Computed values

compound, symmetry, system, method, remark, surface energy [J/m2]
yttrium scandium carbide (YSc3C3), R3c, (13-41) surface plane, DFT-r2SCAN, may be polar, 1.68
yttrium rhodium boride (YRh2B2), Fddd, (010) surface plane, DFT-r2SCAN, -, 1.75